crystal & space group & case & functional & remark & top zone-centre optical mode [1/cm] \\
\hline
Ti2MnIr2CuGa2 & P-4m2 & - & PBEsol & without LO-TO splitting & 309 \\
Co$_{2}$MnPd & P4mm & 9 GPa & PBEsol & without LO-TO splitting & 289 \\
Cr$_{4}$Mg & I4/m & - & HSE06 & without LO-TO splitting & 400 \\
CaNRh & P4$_{2}$/mmc & - & HISS & without LO-TO splitting & 887 \\